Calculations on GeSiO₄ (space group P1) (75% unlike-species pairs, C2 ordering) with PBE+D3 (remark: doubtful: it includes the strain energy of another functional's geometry) yield an E − E(P21 ordering) of -1.295 meV atom⁻¹.